HfSnSSe₃, neutral antisite S on the Sn sublattice (S_Sn) in a sheet, 24-atom cell / DFT-HSE06 / distance between the outermost atomic planes: 3.219 angstrom / average nearest-neighbor outward relaxation at the defect site: -0.037 angstrom / largest host-atom relaxation distance: 0.264 angstrom
ZrBrCl, neutral Cl-on-Br antisite in a sheet, 36-atom cell / DFT-HSE06 / distance between the outermost atomic planes: 3.561 angstrom / average nearest-neighbor outward relaxation at the defect site: 0.004 angstrom / largest host-atom relaxation distance: 0.036 angstrom
trigonal zinc perrhenate (ZnRe₂O₈) [#164], nanosheet, 2 layers / r2SCAN+D3(BJ) (remark: doubtful: the cell may not be fully relaxed) / distance between the outermost atomic planes: 13.19 angstrom / average spacing between adjacent layers: 6.238 angstrom
SrHI [P4/nmm], sheet, 1 layer / HSE06+D3 / distance between the outermost atomic planes: 5.820 angstrom / a: 4.237 angstrom
monoclinic C₃N₂H₄I [#12], nanosheet, 1 layer / HSE06+D3 / distance between the outermost atomic planes: 0.013 angstrom / a: 8.203 angstrom / length of lattice vector b: 19.89 angstrom
HfTeSe4, Y substituting for Hf in a sheet, 25% Y / DFT-r2SCAN / distance between the outermost atomic planes: 3.275 angstrom / average bond length at the dopant site (6 nearest neighbors): 2.855 angstrom / ΔA_atom/A_atom: 1.156 %
germanium monosulfide (GeS), N incorporated on the S sublattice (N_S) in a sheet, 6.25% N / DFT-r2SCAN / distance between the outermost atomic planes: 1.488 angstrom / average bond length at the dopant site (3 nearest neighbors): 1.954 angstrom / ΔA_atom/A_atom: -1.631 %
WV₃Se₈, neutral Se monovacancy (v_Se) (site 4 of 4) in a sheet, 36-atom cell / DFT-PBEsol / distance between the outermost atomic planes: 3.341 angstrom / average nearest-neighbor outward relaxation at the defect site: 0.321 angstrom / largest host-atom relaxation distance: 0.867 angstrom